Computed values

- MgTl₂Se₄ (R3̄m, No. 166): LDA (remark: without LO-TO splitting) highest zone-center phonon frequency 252 cm-1
- Nb₂TiMo (C2/m, No. 12): PET-MAD-S 1.6 (machine-learned potential) bulk modulus 133 GPa
- rhombohedral Ba₂BiTaO₆, +2% equibiaxial strain in (101̄0), other strain components zero: PBEsol lowest optical phonon at the zone centre (negative if imaginary) -37.89 cm⁻¹, mean electronic relative permittivity 5.690, long-wavelength refractive index (mean over directions) 2.385
- TiSi₂C₃ (I4̄m2, No. 119), +1.5% [001] uniaxial strain: PBEsol volume 11 Å³/atom
- KNa2CdH5 (Immm): TASK mean electron effective mass 0.42 m_e
- LiCaRuGa₃ (R3m, No. 160), +0.75% biaxial strain parallel to (0001): HSE06 volume 18 Å³/atom
- ordered Ge₀.₅Sn₀.₅S₀.₇₅Se₀.₂₅ (R3m, No. 160), [11̄00], [0001] shear strain component = +2.25%: PBEsol energy relative to the unstrained cell 1.258 meV/atom, shear stress 0.877 GPa
- Mg₅ZnO₆ (P3̄m1, No. 164), pressurized to 5 GPa: PET-MAD-S 1.6+D3(BJ) (machine-learned potential) mean lattice thermal conductivity at 300 K 21.85 W/(m K), lattice thermal conductivity across the c axis at 300 K 25.89 W/(m K), lattice thermal conductivity along the c axis at 300 K 13.78 W/(m K), mean lattice thermal conductivity at 300 K with a single isotope of each element 23.83 W/(m K)
- ordered Hf₀.₅Ti₀.₅SeTe (P3m1, No. 156), +2% biaxial strain parallel to (0001): rVV10 (remark: without LO-TO splitting) highest zone-center phonon frequency 249 cm-1
- In₂AlBN₄ (I4̄, No. 82): HSE06 theoretical band gap 2.6 eV
- Rh4Sn3Pb5 (P-43m), +1.2% uniaxial strain along [110]: r2SCAN+rVV10+SOC energy relative to the unstrained cell 0.139 meV/atom, uniaxial stress, positive in tension 0.346 GPa
- ordered MgS₀.₂₅Se₀.₅Te₀.₂₅ (P4̄m2, No. 115): PET-OMAD-S (machine-learned potential) elastic constant C44 18.83 GPa, Poisson's ratio (Hill average) 0.368, longitudinal speed of sound in a polycrystal 4.381 km/s, transverse speed of sound in a polycrystal 2.002 km/s, elastic Debye temperature 224.5 K
- Zn₃S₂Se (P3m1, No. 156), -1.5% biaxial strain parallel to (0001): PBEsol theoretical smallest direct gap 1.486 eV
- HfPdCu₄ (F4̄3m, No. 216): r2SCAN (remark: without LO-TO splitting) highest zone-center phonon frequency 352 cm-1
- RhPd (P3m1): HSEsol+SOC density of states within about 0.2 eV of the Fermi level 0.983 states/eV per atom, mean Fermi velocity 3.911 10⁵ m/s
- Rh₂PtAl₃ (P4/mmm, No. 123): r2SCAN volume 14 Å³/atom